First-principles data

We ran DFT (LDA) on Cu2CdGeSeS3 (P1) and found that its mh* (harmonic average over directions) is 0.226 m_0. When ZnTeSe4 (P2/c) is calculated with DFT-PBEsol, the volumetric mass density is 5.303 g/cc, the avg. NN distance rNN is 2.421 Å, the lattice parameter a is 5.441 Å, the unit-cell parameter b is 9.041 Å, the lattice parameter c is 6.642 Å and the β angle of the conventional unit cell is 102.7 deg.